Formula, Space group, Functional, Result
Cs2Ti5O11, C2/m, hybrid DFT (HSE06), calculated minimum direct band gap 4.70 eV; calculated band gap including spin-orbit coupling 4.65 eV
Ra2AgScO4, P4/mmm, hybrid DFT (HSE06), calculated minimum direct band gap 3.44 eV; calculated band gap including spin-orbit coupling 3.15 eV; calculated spin-orbit-corrected direct band-gap energy 3.44 eV